When La_Si point defect close to the interface of amorphous La$_2$O$_3$ on amorphous SiO$_2$ (d = 6.1 Å from interface 1 into a-SiO$_2$, local coordination 4 × O) is calculated with r2SCAN meta-GGA (remark: one site in one model; shallow levels aren't counted), the lowest-formation-energy charge state across the whole amorphous La$_2$O$_3$ band gap is -1 e.